Crystal & Space group & System & observed & Method & Remark & Result \\
\hline
MgCdI₄ & I4̄, No. 82 & (1 1 0) facet & - & r2SCAN+rVV10 & - & surface energy 0.3 J/m2 \\
La₈LuAgSi₆O₂₆ & P3, No. 143 & - & - & r2SCAN & - & density 5.68 g/cm³; energy above competing phases 0 meV/atom; cohesive energy 6.78 eV/atom \\
LiLuF₄ & P4/nbm, No. 125 & - & LiLuF4 (scheelite, I41/a): band gap 10.4 eV (single crystal) & HSE06 & - & calculated band gap 9.6 eV \\
Cu₃Sn & Pm3̄m, No. 221 & - & Cu3Sn (phase not stated): formation enthalpy -8 kcal/mol (298 K) & r2SCAN+rVV10 & - & energy of formation 0.1 eV/atom \\
YInN2 & R-3m & - & - & HSE06 & - & calculated band gap 2.7 eV \\
CsLuSnS4 & P-1 & - & - & HSEsol & - & calculated band gap 2.5 eV \\
O1-CoO2 & P-3m1 & - & - & r2SCAN+U+rVV10 & - & calculated least direct gap 1.68 eV \\
TiN3 & P4/mmm & - & - & r2SCAN & - & net moment 0.0 μB/atom \\
Ba₂Sn & C2/m, No. 12 & (1 0 0) facet & - & r2SCAN & perhaps lowered by a distortion & surface energy 0.5 J/m2 \\
Ag₃Au₃In & Ama2, No. 40 & - & - & r2SCAN & - & density 13.52 g/cm³; energy above competing phases 34 meV/atom; states at Fermi level 0.27 per eV per atom \\
La9ScAl4S21 & R3 & - & - & r2SCAN & - & shear modulus 29.5 GPa; Young's modulus 75.9 GPa \\
Ni₂InGa & P6̄m2, No. 187 & - & - & r2SCAN & - & volume 16 Å³/atom \\
LiBiSe₂ & P4₁2₁2, No. 92 & carriers: electrons & - & HSE06 with spin-orbit coupling where it matters & - & mean electron mass 0.16 m_e \\
HfTa2Nb5 & Cmmm & - & - & r2SCAN & - & energy of formation 0.0 eV/atom \\
LuBi & P6̄m2, No. 187 & temperature: 600, bands: hse06, doping: 20 & - & Boltzmann transport in two models of scattering (r2SCAN's bands fitted to HSE06's, without spin-orbit coupling) & - & two-signed Seebeck coefficient at 600 K 36 μV/K \\
HoSc₂Fe₉ & R3̄m, No. 166 & - & - & r2SCAN & - & shear modulus 65 GPa; Young's modulus 164 GPa \\